Calculated properties

CH3OH* → CH2OH* + H* on Cp-precovered Rh(111) (1.9 Cp/nm²), 1.57 nm² cell | harmonic transition-state theory on RPBE//rev-vdW-DF2 (remark: any barrier to entering the layer is left out) | log10 of the reaction probability per collision from the gas (300 °C, if the layer doesn't block it) -11.1
Pca2₁ Hf0.5Zr0.5O2 with Ge on 3.12% and Ce on 3.12% of the cation sites, stress-free, one quasi-random Hf15Zr15GeCeO64 cell, uniform polarization reversal with oxygen crossing the cation planes, through Pbcm | r²SCAN+rVV10 | mean travel of the anions relative to the cations 0.740 Å | effective charge of an anion over its travel -2.04 e
SiO2 on Si(001) (model 3), Si dangling bond (backed by three Si, a centre of the Pb family) with As in place of the Si near the interface, 0.9 Å into the Si from interface 1 | HSE06 hybrid DFT (remark: one site in one model; shallow levels aren't counted) | stable charge across the gap of Si 0.00 e
amorphous Ga-Zn oxide (Ga:Zn = 1:2), O atom (bonded to 4 Zn; 3.79 Å from the defect) at an O vacancy (charge 0; the missing O was bonded to 1 Ga and 3 Zn; nearest metals Zn at 1.7 Å, Zn at 1.8 Å, Zn at 1.9 Å, Ga at 3.0 Å and Zn at 3.2 Å) | r2SCAN meta-GGA (remark: not checked against measurements; a learned potential made the glass; includes a lasting rearrangement of the glass; with the core hole its sign may differ) | initial-state O 1s binding-energy shift (relative to its element's mean in the defect-free film) -0.35 eV | initial-state O 1s binding-energy shift (relative to the same atom without the defect) -0.22 eV